formula	case	method	remark	result
CuAu-ordered Ga0.5Al0.5As	Si_i, ordered alloy	HSE	a charge may not be stable; a lower state may be missing; the guest may have taken a host atom's site; this method missed its lab check	transition level above valence band (+4/+2) 0.20 eV; transition level below conduction band (+4/+2) 1.65 eV
gas-phase reaction CoCp(C2H4)2 → CoCp(C2H4) + C2H4	-	a collision-limit estimate on CCSD(T)//PBE0-D3(BJ)	not checked against measurements; a large T1 diagnostic	log10 of an upper bound on the high-pressure rate constant in s⁻¹ (200 °C) 6.4; log10 of an upper bound on the high-pressure rate constant in s⁻¹ (300 °C) 8.6; log10 of an upper bound on the high-pressure rate constant in s⁻¹ (400 °C) 10.1
two-atom system of uncharged Be and Zr in free space	lowest state found, E(AB) − E(A) − E(B)	scalar-relativistic MP2	not checked against measurements	interaction energy (0.8 Å apart) 86.90 eV; interaction energy (0.9 Å apart) 54.70 eV; interaction energy (1 Å apart) 34.20 eV; interaction energy (1.1 Å apart) 21.41 eV; interaction energy (1.2 Å apart) 13.57 eV; interaction energy (1.3 Å apart) 8.818 eV
amorphous Ga-Zn-O with Ga:Zn = 1:5	Zn atom (neighbours O at 1.87 and 1.89 Å; nearest metal Zn at 2.64 Å; 1.74 Å from the defect) with the most spin in its sphere at an O vacancy (charge +1; the missing O was bonded to 4 Zn; nearest metals Zn at 1.7 Å, Zn at 1.9 Å, Zn at 2.1 Å, Zn at 2.5 Å and Zn at 3.4 Å)	r²SCAN	not checked against measurements; a learned potential made the glass; the isotropic part lacks core polarization; this form is never the stable one in HSE06	isotropic ⁶⁷Zn hyperfine coupling 207 MHz; principal ⁶⁷Zn hyperfine value (smallest in size) 195 MHz; principal ⁶⁷Zn hyperfine value (middle in size) 202 MHz; principal ⁶⁷Zn hyperfine value (largest in size) 225 MHz
O_i near the a-Al2O3/a-InGaZnO4 interface	5.0 Å into the amorphous Al2O3 from interface 2, bonded to 2 Al + 1 O at charge 0, bonded to 3 Al at charge -2, Fermi level at the VBM of amorphous InGaZnO4, against O2 molecules	HSE	one site in one model; not converged with the cell's size; not checked against measurements	formation energy (charge -1) 3.18 eV
amorphous In-Ga-O with In:Ga = 1:1	O atom (bonded to 1 In and 2 Ga; 3.32 Å from the defect) at an O vacancy (charge +2; the missing O was bonded to 3 In; nearest metals In at 1.9 Å, In at 2.3 Å, In at 2.4 Å, In at 3.1 Å and Ga at 3.2 Å)	HSE06 on r2SCAN geometries	such values missed their lab check; a learned potential made the glass	quadrupole coupling C_Q of ¹⁷O 4.71 MHz
ZnO (space group P6_3mc) doped with 8.8×10²⁰ cm⁻³ of Al replacing 2.08% of the Zn atoms	neutral dopants arranged periodically, fixed undoped r2SCAN cell, without spin-orbit interaction	LAK on r2SCAN geometries	the same calculation in HSE06 missed its lab check	rise of the absorption edge (undoped host with as many electrons in rigid bands) 1.140 eV; optical effective mass (undoped host with as many electrons in rigid bands) 0.438 m_e; unscreened plasma energy (undoped host with as many electrons in rigid bands) 1.67 eV
MoBr2* → MoBr* + Br* on the Si-terminated tetragonal MoSi2(112) surface	-	rev-vdW-DF2	this method puts whole depositions too far uphill	reaction energy (each species adsorbed separately) -0.04 eV